Calculated properties

| compound | symmetry | method | volume [Å³ per atom] |
|---|---|---|---|
| orthorhombic La4Pt2Cu3Ag3 | Fmm2 | r2SCAN | 22.8 |
| tetragonal Li2ScAlO4 | I-42m | LDA | 10.6 |
| orthorhombic Ta2Nb2AsSb3 | Pmm2 | HSE06 | 20.0 |
| triclinic As4O7 | P-1 | MACE-MPA-0+D3(BJ) (machine-learned potential) | 13.6 |